Within SevenNet-l3i5 (machine-learned potential), orthorhombic ZrSSe (Pnma) is found to have a volume of 22.1 Å³ per atom.
tetragonal Mg2CdZnSe4 (P-42m) (on the lattice of Mg2CdZnS4) was studied in r2SCAN+D3(BJ)-ATM (remark: without LO-TO splitting), where its highest zone-center phonon equals 375 cm⁻¹.